Calculated properties

With r2SCAN+rVV10, we obtain for the reaction B-N + H2O → B-OH + H-N of one molecule with one B-N bond in Si₂₈B₂₄N₅₄C₈H₁₀ model of amorphous SiBCN with 8 at.% hydrogen (at one 1.45 Å bond picked for a low transition state, with the attacked B bonded to 3 N, and the leaving N to 1 H and 2 B at angles of 104° and 118° to the bond, before the molecule comes) (remark: the glass is a bond-switching model) a Bader charge on B at the site of attack of 2.28 e and a leaving N Bader charge of -2.00 e.
Calculations on the reaction B-O + H2O → B-OH + H-O of one molecule with one B-O bond in B/P co-doped amorphous silica (3 B and 2 P per 14 Si, Si₂₈B₆P₄O₇₅ supercell) (at one 1.38 Å bond picked as typical, with the attacked B bonded to 3 O, and the leaving O to 1 B and 1 P at an angle of 142° to the bond, with the molecule beside it, before it reacts) with r2SCAN+rVV10 (remark: the glass is a bond-switching model) yield a Bader charge on B at the site of attack of 2.43 e, a leaving O Bader charge of -1.59 e, a Bader charge q of the O from the incoming molecule of -1.25 e and a Bader charge q(H) of the transferred atom of 0.63 e.
With r2SCAN+rVV10, we obtain for the reaction B-O + H2O → B-OH + H-O of one molecule with one B-O bond in Si₃₀B₈O₇₂ glass (a borosilicate with cation ratio B:Si = 4:15) (at one 1.36 Å bond picked for a low transition state, with the attacked B bonded to 3 O, and the leaving O to 1 B and 1 Si at an angle of 141° to the bond, before the molecule comes) (remark: the glass is a bond-switching model) a Bader charge on B at the site of attack of 2.43 e and a leaving O Bader charge of -1.63 e.
With r2SCAN+rVV10, we obtain for the reaction B-N + H2 → B-H + H-N of one molecule with one B-N bond in amorphous sp²-bonded BN (at one 1.46 Å bond picked as typical, with the attacked B bonded to 3 N, and the leaving N to 3 B at angles of 119° and 129° to the bond, in the product) (remark: the glass is a bond-switching model; the attacked bond doesn't fully break) a Bader charge on B at the site of attack of 2.17 e, a leaving N Bader charge of -1.98 e, a net Bader charge on the reacting molecule's attacking H of -0.64 e and a Bader charge q(H) of the transferred atom of 0.47 e.